Simulation summary

Calculations on RuAl2 intermetallic [I4/mmm] (uniaxially strained by +2.25% along [001]) with HISS yield an energy relative to the unstrained structure of 4.840 meV atom⁻¹ and a uniaxial stress (+ tensile, − compressive) of 5.045 GPa. Calculations on Bi4O7 (bismuth oxide) [P-1] (biaxially strained by +1% in the (001) plane) with DFT-PBEsol yield an energy relative to the unstrained structure of 1.351 meV atom⁻¹ and a mean in-plane stress σ∥ (positive = tensile) of 1.358 GPa. With DFT (LDA), we obtain for Si2SnGe [Cc] (+2% uniaxial strain along [001], other dimensions held) an energy relative to the unstrained structure of 4.216 meV atom⁻¹ and a uniaxial stress (+ tensile, − compressive) of 2.896 GPa. With DFT (LDA), we obtain for GaAl2N3 (gallium aluminum nitride) [P-3m1] (under uniaxial strain of +2% in the [11-20] direction, other dimensions fixed) an energy relative to the unstrained structure of 5.931 meV atom⁻¹ and a uniaxial stress (+ tensile, − compressive) of 11.18 GPa. With WC, we obtain for TiAuIn intermetallic [F-43m] (biaxially strained by +3% in the (001) plane) an energy relative to the unstrained structure of 16.00 meV atom⁻¹ and a mean in-plane stress σ∥ (positive = tensile) of 4.147 GPa. With SevenNet-l3i5 (machine-learned potential), we obtain for Mg2Zn3Se4Te [R3m] (-3.6% uniaxial strain along [1-100]) an energy relative to the unstrained structure of 5.006 meV atom⁻¹ and a uniaxial stress (+ tensile, − compressive) of -1.625 GPa. Calculations on Zr3SSe5 [P3m1] (-1% biaxial strain in the (0001) plane) with GFN1-xTB (tight binding) (remark: doubtful: it relaxed to a cell whose proportions differ from the given one's by over 8%) yield an energy relative to the unstrained structure of 1.508 meV atom⁻¹ and a mean in-plane stress σ∥ (positive = tensile) of -1.027 GPa. With DFT-PBEsol, we obtain for Be2Hg4TeSe5 [Cm] (-1.5% biaxial strain in the (001) plane) an energy relative to the unstrained structure of 3.810 meV atom⁻¹ and a mean in-plane stress σ∥ (positive = tensile) of -1.649 GPa. Calculations on Ta3NbCo4Ge4 (tantalum niobium cobalt germanide) [P-43m] (uniaxially strained by +1% along [110]) with rVV10 yield an energy relative to the unstrained structure of 1.205 meV atom⁻¹ and a uniaxial stress (+ tensile, − compressive) of 2.422 GPa. With DFT-PBEsol, we obtain for Ba3Lu4O9 (barium lutetium oxide) [R3] (biaxially strained by +2.4% in the (10-10) plane) (remark: doubtful: two programs disagree under PBEsol) an energy relative to the unstrained structure of 12.11 meV atom⁻¹. With r2SCAN+D3(BJ), we obtain for cubic perovskite CsCaBr3 [Pm-3m] (+1% uniaxial strain along [001]) an energy relative to the unstrained structure of 0.492 meV atom⁻¹ and a uniaxial stress (+ tensile, − compressive) of 0.483 GPa. With DFT-PBEsol, we obtain for ordered Cd0.25Zn0.75O [P-4m2] (under uniaxial strain of +1% in the [001] direction, other dimensions fixed) an energy relative to the unstrained structure of 0.634 meV atom⁻¹ and a uniaxial stress (+ tensile, − compressive) of 1.593 GPa. Calculations on strontium carbonate [R3m] (under uniaxial strain of +1.5% in the [0001] direction, other dimensions fixed) with SCAN yield an energy relative to the unstrained structure of 0.005 meV atom⁻¹ and a uniaxial stress (+ tensile, − compressive) of 0.786 GPa. With MS0, we obtain for wolframite indium tantalate [P2/c] (+2.25% [100]/[010] shear strain) an energy relative to the unstrained structure of 1.297 meV atom⁻¹ and a shear stress of 1.544 GPa. With DFT-r2SCAN, we obtain for InAlN2 [Pmc21] (-2.4% biaxial strain in the (010) plane, other dimensions held) an energy relative to the unstrained structure of 20.14 meV atom⁻¹ and a mean in-plane stress σ∥ (positive = tensile) of -10.68 GPa. Calculations on Hf2Mn3Ir intermetallic [R-3m] (biaxially strained by -1% in the (11-20) plane) with SevenNet-0 (machine-learned potential) (remark: not the ground state; doubtful: it relaxed to a cell whose proportions differ from the given one's by over 8%) yield an energy relative to the unstrained structure of 1.993 meV atom⁻¹ and a mean in-plane stress σ∥ (positive = tensile) of -2.172 GPa.